According to PBEsol, tetragonal MgHgS2 in P-4m2 has a frequency of the lowest Γ-point optical mode (negative values denote imaginary frequencies) of 51.13 1/cm. According to PBEsol, trigonal TaWN in P3m1 has a frequency of the lowest Γ-point optical mode (negative values denote imaginary frequencies) of 84.01 1/cm, a phonon-limited in-plane resistivity ρ_ab at 300 K of 40.87 uOhm cm, a c-axis electron-phonon resistivity at 300 K of 27.99 uOhm cm, an electron-phonon coupling strength λ of 1.653 and an electronic MFP λ_e (T = 300 K) of 1.982 nm.